Simulation summary

According to r2SCAN+SOC, WMo5 in P4/mmm (same cell size and shape as Ta5W) has an electronic DOS in a window of about ±0.2 eV centered on the Fermi energy of 0.546 states/eV per atom.
According to MS-PBEl, Ti2VSiC4 in P3m1 has an electronic DOS in a window of about ±0.2 eV centered on the Fermi energy of 0.285 states/eV per atom.
At the DFT (LDA) level, InAu2Ag in P4/mmm shows an electronic DOS in a window of about ±0.2 eV centered on the Fermi energy of 0.265 states/eV per atom and a mean Fermi velocity ⟨v_F⟩ of 11.82 10⁵ m/s.
According to DFT-HSE06, Sn2AgZnSr in I-4m2 (same cell size and shape as SrMgAgSn2) has an electronic DOS in a window of about ±0.2 eV centered on the Fermi energy of 0.205 states/eV per atom.
According to DFT-PBEsol, Ti2Nb in Fd-3m (same cell size and shape as NbV2) has an electronic DOS in a window of about ±0.2 eV centered on the Fermi energy of 1.611 states/eV per atom, an isotropically averaged Drude plasma energy of 3.490 eV and an orientation-averaged ρλ product of 11.05 10⁻¹⁶ Ω m².
According to DFT-HSE06, Ga2Pt3Sr in P6/mmm has an electronic DOS in a window of about ±0.2 eV centered on the Fermi energy of 0.228 states/eV per atom.
At the HSE12 level, Au2As in Fm-3m shows an electronic DOS in a window of about ±0.2 eV centered on the Fermi energy of 0.298 states/eV per atom and a mean Fermi velocity ⟨v_F⟩ of 9.538 10⁵ m/s.
According to DFT (LDA), Au2YGe2 in I4/mmm (at 9 GPa) has an electronic DOS in a window of about ±0.2 eV centered on the Fermi energy of 0.221 states/eV per atom.
According to optB86b-vdW, CoFe2 in Fd-3m (same cell size and shape as Fe2Pd) has an electronic DOS in a window of about ±0.2 eV centered on the Fermi energy of 1.495 states/eV per atom, an electron spin polarization in an energy window around E_F of -55.75 % and a maximum atom-resolved spin moment of 2.093 μ_B.
At the DFT-HSE06 level, InMn in P6/mmm shows an electronic DOS in a window of about ±0.2 eV centered on the Fermi energy of 0.445 states/eV per atom, an electron spin polarization in an energy window around E_F of -26.03 % and a maximum atom-resolved spin moment of 4.250 μ_B.
At the DFT-r2SCAN level, Mg2Sc6CO in Fm-3m shows an electronic DOS in a window of about ±0.2 eV centered on the Fermi energy of 0.889 states/eV per atom.
At the vdW-DF2 level, Fe in Fm-3m (remark: doubtful) shows an electronic DOS in a window of about ±0.2 eV centered on the Fermi energy of 1.926 states/eV per atom and a mean Fermi velocity ⟨v_F⟩ of 3.357 10⁵ m/s.
At the WC level, Ga2AuLa in R-3m (-1.5% biaxial strain parallel to (0001)) shows an electronic DOS in a window of about ±0.2 eV centered on the Fermi energy of 0.505 states/eV per atom and a mean Fermi velocity ⟨v_F⟩ of 5.418 10⁵ m/s.
At the LAK level, Ta2WNbC2 in Pm shows an electronic DOS in a window of about ±0.2 eV centered on the Fermi energy of 0.361 states/eV per atom.
According to AM05, InPd5P in P4/mmm (same cell size and shape as Ni5InP) has an electronic DOS in a window of about ±0.2 eV centered on the Fermi energy of 0.102 states/eV per atom.
According to HSEsol, Nb4Mo in I4/m has an electronic DOS in a window of about ±0.2 eV centered on the Fermi energy of 0.936 states/eV per atom.